α-cristobalite SiO2(101) with 4.9 single silanols per nm², band of the symmetric Si-C stretch of CH3 bonded to Si (mixed with the symmetric Si-O stretch of O bonded to two Si; one mode per cell) at the reacting site before the step O-SiMe3* + SiH(NMe2)3 → O-SiH(NMe2)2* + SiMe3(NMe2) (earlier: SiMe3(NMe2) binds at O-H and loses NMe2 as HNMe2), 1.6 nm² cell
functional: r2SCAN+rVV10
average interatomic distance in the bonds that stretch: 1.860 Å
bond-projected interatomic force constant in Cartesian coordinates: 15.3 eV/Å²